hexagonal SnS (P63/mmc)
functional: RPA@r²SCAN
remark: doubtful: it includes the strain energy of another functional's geometry
total energy with respect to the Imm2 structure: 97.63 meV per atom